First-principles data

## a-InGaZnO4 at a low density of 5.24 g/cm³, In atom (bonded to 6 O at 2.04 to 2.43 Å), defect-free, quenched sample 7
r²SCAN with semicore states results
remark: such values missed their lab check, which had only other elements; a learned potential made the glass; the sign means little, as η is near 1
¹¹⁵In C_Q: 206 MHz